crystal & symmetry & functional & result \\
\hline
GdCo3Ni2 & P6/mmm & r²SCAN & net spin moment 0.24 μB per atom \\
ordered In0.8Ga0.2N (3 0 -1) surface & P21 & r2SCAN+rVV10 & surface energy σ 1.70 J/m^2 \\
NaBi4Mg2O4F9 & C2/c & a calculation of effective masses (r2SCAN on HSE06's structure, without spin-orbit coupling) & electron DOS mass 0.86 m0; hole DOS mass 5.93 m0; avg. mh* 8.46 m0; minimum interband spacing to the next-higher band over near-edge electron states 0.25 eV; electron effective mass in the lightest direction 0.45 m0; maximum directional electron effective mass 21.34 m0 \\
BaSr3In6Ga2Ge15 & R3 & r²SCAN & cell volume per atom 25.8 Å3/atom \\